Calculated properties

Calculations on a neutral vacant Ge site (Va_Ge) (site 4 of 5) in orthorhombic Ge11Sn in C222 (24-atom cell) with DFT (PBEsol) yield a density of electronic states g(E) within roughly 0.4 eV on either side of the Fermi level of 0.284 states/eV per atom. Calculations on monoclinic Ag2Pd5 in C2/c with r2SCAN+SOC yield a density of electronic states g(E) within roughly 0.4 eV on either side of the Fermi level of 1.222 states/eV per atom. With HSE12s, we obtain for Ge-site Zn (Zn_Ge) in tetragonal Ge2Ni2Zr in I4/mmm (1 in 10) a density of electronic states g(E) within roughly 0.4 eV on either side of the Fermi level of 0.437 states/eV per atom. With DFT (PBEsol), we obtain for In-site Ga (Ga_In) (12-fold site) in hexagonal In4Rh2Sc3 in P-6 (1 in 12) a density of electronic states g(E) within roughly 0.4 eV on either side of the Fermi level of 0.545 states/eV per atom. With MGGAC, we obtain for InAl3B4As8 in Cm a density of electronic states g(E) within roughly 0.4 eV on either side of the Fermi level of 0.031 states/eV per atom. Calculations on Sc-site Hf (Hf_Sc) in rhombohedral NiRu3Sc2 in R-3m (1 in 8) with r2SCAN+rVV10 yield a density of electronic states g(E) within roughly 0.4 eV on either side of the Fermi level of 0.799 states/eV per atom. With HISS, we obtain for Zr substituting for Ta in TaNbMo2 in P4/mmm (1 in 8) a density of electronic states g(E) within roughly 0.4 eV on either side of the Fermi level of 0.660 states/eV per atom. With HSEsol, we obtain for Ga-site Pb (Pb_Ga) in tetragonal Co2GaZr5 in I4/mcm (1 in 4) a density of electronic states g(E) within roughly 0.4 eV on either side of the Fermi level of 0.749 states/eV per atom. With DFT (r2SCAN), we obtain for TaAg3 in P4/mmm a density of electronic states g(E) within roughly 0.4 eV on either side of the Fermi level of 0.550 states/eV per atom. Calculations on hexagonal AuSiY in P-6m2 with MS1 yield a density of electronic states g(E) within roughly 0.4 eV on either side of the Fermi level of 0.506 states/eV per atom. Calculations on a neutral vacant Ta site (Va_Ta) (next to 8 Nb and 6 Ta) in tetragonal Nb4PdTa5 in P4/mmm (40-atom cell) with DFT (r2SCAN) yield a density of electronic states g(E) within roughly 0.4 eV on either side of the Fermi level of 1.070 states/eV per atom. With HSE12s, we obtain for La-site Hf (Hf_La) (16-fold site) in monoclinic Ir7La3Pt2 in C2/m (1 in 9) a density of electronic states g(E) within roughly 0.4 eV on either side of the Fermi level of 0.552 states/eV per atom. Calculations on tetragonal C5HfNbTi3 in I4mm with hybrid DFT (HSE06) yield a density of electronic states g(E) within roughly 0.4 eV on either side of the Fermi level of 0.162 states/eV per atom. Calculations on cubic AuBiNi in F-43m with TPSS yield a density of electronic states g(E) within roughly 0.4 eV on either side of the Fermi level of 0.499 states/eV per atom. With DFT (PBEsol), we obtain for TiTaRu2 in Cmmm a density of electronic states g(E) within roughly 0.4 eV on either side of the Fermi level of 0.849 states/eV per atom. Calculations on N-site O (O_N) (site 1 of 3) in hexagonal C2N5Nb6Ta in P-6m2 (6.67% O) with DFT (r2SCAN) yield a density of electronic states g(E) within roughly 0.4 eV on either side of the Fermi level of 0.329 states/eV per atom.